Computed values

crystal, symmetry, case, theory, remark, result
BaMg2PdGa, P4/mmm, -, r2SCAN, -, principal EFG component V_zz at the Ba site -0.04 ×10²¹ V/m²; principal EFG component V_zz at the Mg site -3.78 ×10²¹ V/m²; EFG asymmetry parameter η at the Mg site 0.24; abs(C_Q) for Mg 18.2 MHz; highest nuclear quadrupole resonance frequency of magnesium 5.40 MHz
Ni2S3, R-3c, -, r2SCAN + SOC, -, orbital moment μ_L of Ni for spins parallel to the c axis 0.028 μB; Ni orbital moment for magnetization along the a axis 0.032 μB
BiClTe/WSi2N4 heterobilayer, -, -, r2SCAN+rVV10 with HSE06 band edges, -, conduction band offset (top layer relative to the bottom layer) -1.548 eV
KReO4, I41/a, at 300 K, r2SCAN, -, frequency at 50% cumulative lattice thermal conductivity for 100 nm grains 39 cm^-1; frequency at 90% cumulative lattice thermal conductivity for 100 nm grains 352 cm^-1
Ba3Mg2Cu2P4, "P-3m1, #164", -, r2SCAN + SOC, "The undoped crystal's own electrons and holes change the coefficient by 10 μV/K or more up to 10¹⁸ per cm³ at 300 K, up to 10¹⁹ at 600 K and up to 10²⁰ at 900 K, and the second set's often at heavier doping and lower temperature too. Those values hang on the gap, and on giving electrons and holes the same relaxation time. r2SCAN usually makes a gap too narrow. HSE06 gives these bands a gap of 0.72 eV", undoped c-axis Seebeck coefficient at 900 K -308 μV K⁻¹
MgCoMn3O8, "Cm, #8", -, r2SCAN+U, -, shortest Mn–O distance 1.86 Å; shortest Mg–O distance 1.95 Å; shortest Co–O distance 2.06 Å
CrVWO6, "P-31c, #163", -, r2SCAN + SOC, -, orbital magnetic moment of tungsten with spins along [1 −1 0] -0.018 μB
C13H13NO6, P-1, -, r2SCAN+rVV10 shifted to the HSE06 gap, -, V_d 7.4